Crystal; System; Functional; Remark; Result
Σ3 (11 11 -7)/(-1 -1 17)[1-10] ATGB in fcc Cu; -; r2SCAN; -; largest interstitial void radius, measured to the nearest nucleus 1.92 Å
amorphous Ta2O5 surface with an OH density of 4.7 nm⁻²; "reaction [C4H9O3P]H* + MoCl5 → [C4H9O3P]MoCl4* + HCl at a full inhibitor layer of butylphosphonic acid (bound by BuPO3H2 + OH* → PC4H10O3* + H2O; 4.7 per nm²), 10 Pa gas pressure, 1.27 nm² cell"; transition-state theory on HSE06-D3(BJ)//r2SCAN+rVV10; "not checked against measurements; an unconfirmed saddle; one patch of a glass that a learned potential made; the slab has a lower form; with estimated vibrations"; "lg(r_net / s⁻¹) per site, competing pathways excluded, T = 250 °C -19.2; lg(r_net / s⁻¹) per site, competing pathways excluded, T = 400 °C -14.9; lg(r_net / s⁻¹) per site, competing pathways excluded, T = 550 °C -12.1"
In-Ga-Zn oxide (amorphous, 1:3:2 metal atomic ratio); "O atom (neighbours Ga at 1.86 Å (which has 5 O), Ga at 1.89 Å (4 O), Zn at 2.02 Å (4 O); 2.46 Å from the defect) at interstitial H (charge 0; as H on metal; nearest metals Zn at 1.8 Å, Ga at 2.4 Å, Ga at 2.6 Å, Ga at 3.1 Å and Ga at 3.3 Å)"; HSE06 on r2SCAN geometries; "a learned potential made the glass; this form is never the stable one in HSE06"; "site-projected s spin magnetisation (PAW sphere) 0.004 electrons; l = 1 projected spin population in the atom's PAW augmentation sphere 0.046 electrons"
amorphous Al2O3 surface with an OH density of 7.2 nm⁻²; reaction BCl3 → BCl2* + Cl*, 10 Pa gas pressure, 1.11 nm² cell; transition-state theory on optB88-vdW//r2SCAN+rVV10; "r2SCAN+rVV10 missed its lab check on sticking probabilities; includes a surface proton's move; one patch of a glass that a learned potential made; other bonds change too; the product can fall back, so it assumes a further step that takes 1 s; the slab has a lower form"; "lg(r_net / s⁻¹) per site, competing pathways excluded, T = 150 °C -3.4; lg(r_net / s⁻¹) per site, competing pathways excluded, T = 250 °C -2.7; lg(r_net / s⁻¹) per site, competing pathways excluded, T = 350 °C -2.7; lg(r_net / s⁻¹) per site, competing pathways excluded, T = 450 °C -3.9"